Simulation summary

Task: estimate the transition-state theory with Eckart tunneling on PW6B95-D3(BJ)//ωB97X-D3(BJ) result for the gas-phase oxidative addition WCp2 + H2O → WHCp2(OH) (remark: the same calculation in ωB97M-V missed its lab check on rates; needs a change of spin, so may be far slower; may be far slower at low pressure; strong spin-orbit coupling is left out).
Answer: log₁₀ k<sub>∞</sub> at 100 °C (singlet PES, k<sub>∞</sub> in cm³ molec⁻¹ s⁻¹) -16.5, log₁₀ k<sub>∞</sub> at 200 °C (singlet PES, k<sub>∞</sub> in cm³ molec⁻¹ s⁻¹) -16.0, log₁₀ k<sub>∞</sub> at 300 °C (singlet PES, k<sub>∞</sub> in cm³ molec⁻¹ s⁻¹) -15.7 and log₁₀ k<sub>∞</sub> at 400 °C (singlet PES, k<sub>∞</sub> in cm³ molec⁻¹ s⁻¹) -15.3

Q: What does ωB97X-D3(BJ) give for gaseous Mo(CO)5(N2)⁻ (doublet, in loosely held pieces, anion of: pentacarbonyl(dinitrogen)molybdenum)?
A: The Hirshfeld charge of the molybdenum atom is 0.11 e and the Hirshfeld atomic spin population of molybdenum is 0.34.

Q: What does r2SCAN meta-GGA give for HfO<sub>2</sub> [No. 14] (baddeleyite form with β = 100° and a < b < c, stretched by the same strain in all directions in the (100) plane, thickness unconstrained)?
A: The mean in-plane true stress σ<sub>∥</sub> (biaxial ε = 5.2%) is 15.3 GPa, the mean in-plane true stress σ<sub>∥</sub> (biaxial ε = 5.5%) is -5.68 GPa and the mean in-plane true stress σ<sub>∥</sub> (biaxial ε = 6%) is -6.07 GPa.

Q: What does HISS give for the S–C complex (S<sub>Si</sub>–C<sub>i</sub>) in diamond cubic Si [No. 227] (total magnetic moment 1 μB for q = +1 and 0 μB for q = 0) (remark: the same atoms are lower as another defect; such barriers missed their lab check, and real ones can be far lower)?
A: The classical electron capture barrier at charge +1 from the configuration coordinate diagram is 1.48 eV, the Marcus electron-capture barrier, q = +1 is 1.46 eV, the classical hole capture barrier at charge 0 from the configuration coordinate diagram is 0.10 eV and the Marcus barrier height for hole trapping at the defect with charge 0 is 0.08 eV.

Q: What does r²SCAN+rVV10 give for the band of the symmetric C-H stretch of CH3 bonded to N (2 modes per cell) at the reacting site after the step N-H* + Hf(NEtMe)4 → N-Hf(NEtMe)3* + HNEtMe on (101) facet of SiO<sub>2</sub> (α-cristobalite) terminated by NH<sub>2</sub> at an areal density of 4.9 nm⁻² (simulation cell of 1.6 nm²) (remark: not checked against measurements; one of several forms of this termination; the product may have lower forms)?
A: The IR intensity per cell with the field normal to the surface is 140 km/mol.

Task: estimate the PBEsol ΔSCF on r²SCAN geometries result for F at an interstitial site (F<sub>i</sub>) in zinc-blende Si<sub>0.5</sub>Ge<sub>0.5</sub> (an ordered alloy, charge -1, atom: Si with 1 F at 1.85 Å and 4 Ge at 2.41 to 2.52 Å, 1.8 Å from the defect) (remark: such values missed their lab check; one k-point can split like atoms by about 0.3 eV; the frozen core may make Si's shifts 10 to 20% too large).
Answer: E<sub>B</sub>(Si 2p) − E<sub>B</sub>(Si 2p, perfect crystal) 0.03 eV

Q: What does harmonic transition-state theory on r²SCAN+rVV10//rev-vdW-DF2 give for cyclo[CH<sub>2</sub>CH<sub>2</sub>CH<sub>2</sub>CH<sub>2</sub>CH<sub>2</sub>CH<sub>2</sub>CH<sub>2</sub>CH]* + * → cyclo[CH<sub>2</sub>CH<sub>2</sub>CH<sub>2</sub>CH<sub>2</sub>CH<sub>2</sub>CH<sub>2</sub>CHCH]* + H* on IrAl(110) (Al/Ir-terminated) (remark: the same calculation in rev-vdW-DF2 missed its lab check on barriers)?
A: The log10 of the rate constant of the forward reaction in s⁻¹ at 200 °C is 8.6, the log10 of the rate constant of the forward reaction in s⁻¹ at 300 °C is 9.4, the log10 of the rate constant of the forward reaction in s⁻¹ at 400 °C is 10.0 and the log₁₀(k_−1/s⁻¹), reverse step, per site with θ = 1 for each reacting adsorbate, T = 300 °C is 0.2.

Task: estimate the scalar-relativistic r²SCAN result for an isolated Cr⁰–W⁰ atom pair (unrestricted formalism, lowest electronic state obtained).
Answer: number of spin-up minus spin-down electrons with the atoms 1.4 Å apart 0.00, number of spin-up minus spin-down electrons with the atoms 1.5 Å apart 0.00 and number of spin-up minus spin-down electrons with the atoms 1.6 Å apart 0.00